Computed values

Formula  Symmetry  Method  Result
CaZnGe  P-6m2  HSE06 + SOC  undoped Seebeck coefficient at 300 K in the density-of-states scattering model 45 uV/K; undoped Seebeck coefficient at 600 K in the density-of-states scattering model 77 uV/K; undoped Seebeck coefficient at 900 K in the density-of-states scattering model 74 uV/K
As1 Ga1 O4  C222₁  r²SCAN  minimum As–O interatomic distance 1.68 angstrom; minimum Ga–O interatomic distance 1.83 angstrom